DFT results

formula	system	method	γ_surf [J m-2]
Cu3Au-type PtCu3	(1 0 0) face	r2SCAN meta-GGA	1.91
CrB-type ZrPt	(0 0 1) face	r2SCAN meta-GGA	2.06